Computed values

MgV4O8 (Pm) by r2SCAN+U → hole mass (at 4° from a) 1.7 m_e, hole mass (along b) 2.0 m_e, hole mass (at 4° from the normal to the ab plane) 11 m_e
AcPuN2I (P2_1/m) by r2SCAN+rVV10 → hole mass (along c) 3.4 m_e, hole mass (along b) 34 m_e
Rb2NpO4(O2) (Immm) by r²SCAN → hole mass (along b) 12 m_e, hole mass (along a) 16 m_e
Y2OSeF2 (P6_3/m) by r²SCAN → hole mass (in the ab plane) 19 m_e, hole mass (along c) 0.43 m_e
Cs2Hg3Ge2S8 (P-1) by r2SCAN+rVV10 → hole mass (at 4° from a) 0.78 m_e, hole mass (at 21° from [01−1]) 4.5 m_e, hole mass (at 19° from [011]) 5.2 m_e
K4NpPu3S8 (R-3m) by r2SCAN+rVV10 → hole mass (in the ab plane) 1.2 m_e, hole mass (along c) 49 m_e
CsRb2AgS2 (Pnnm) by r2SCAN+rVV10 → hole mass (along b) 2.9 m_e, hole mass (along a) 3.6 m_e, hole mass (along c) 9.7 m_e
BiCrS3 (P2_1/m) by r2SCAN+rVV10 → hole mass (along [10−1]) 0.62 m_e, hole mass (along b) 1.3 m_e, hole mass (at 18° from [101]) 1.8 m_e
PuO2(IO3)2 (P2_1/c) by r2SCAN+rVV10 → hole mass (at 7° from a) 6.1 m_e, hole mass (along b) 6.1 m_e, hole mass (at 7° from the normal to the ab plane) 36 m_e
Hg2GeS4 (I-4) by r²SCAN → hole mass (in the ab plane) 0.92 m_e, hole mass (along c) 2.1 m_e
KPaP2 (R-3m) by r2SCAN+rVV10 → hole mass (in the ab plane) 1.4 m_e, hole mass (along c) 40 m_e
HgZnPdF6 (P-31c) by r²SCAN → hole mass (in the ab plane) 10 m_e